{"compound": "Ge(100)-(2×1), with one OH and one H on each dimer, and every OH on the same side of the row", "system": "Cl atom (in BCl2; bonded to B; one of 2 alike) of reacted BCl3 (split into BCl2HO (with OH from the slab, with no bond to the surface) and Cl (on Ge)), coverage 0.78 per nm²", "method": "r2SCAN+rVV10", "remark": "other products may be lower", "bond length Cl-B [Å]": 1.77, "height above the adsorbate-free surface's top heavy atom [Å]": 2.9}
{"compound": "aminated (001)-oriented monoclinic HfO2 with surface densities of 3.8 nm⁻² for bridging NH2 and 3.8 nm⁻² for bridging OH", "system": "Cl atom (bonded to B, and to Hf of the surface; accepting an H bond from N) of intact adsorbed BCl3, coverage 0.95 per nm²", "method": "r2SCAN+rVV10", "remark": "the surface is metastable, as it has a lower form", "bond length Cl-B [Å]": 1.95, "bond length Cl-Hf (to the surface) [Å]": 2.92, "hydrogen-bond length from H to its acceptor (accepted from N) [Å]": 2.56, "height above the adsorbate-free surface's top heavy atom [Å]": 1.6}